Simulation summary

K2TaNbO6 (P4mm) (+1% biaxial strain in the (001) plane) was studied in vdW-DF-C09, where its elastic strain energy equals 3.358 meV per atom and its mean biaxial stress (tension positive) equals 4.243 GPa. ZB InAs (uniaxial strain ∥ [111]: +2%) was studied in PET-MAD-S 1.6+D3(BJ) (machine-learned potential), where its elastic strain energy equals 2.930 meV per atom and its axial stress under uniaxial loading (tensile positive) equals 1.688 GPa.